monoclinic C2N4O4S3 [C2/c], pressurized to 4.5 GPa by DSH → computed min. direct gap 3.280 eV
orthorhombic Pb2NiBa [Cmcm], uniaxially strained by +0.5% along [100] by DFT-r2SCAN → computed bandgap 0.00 eV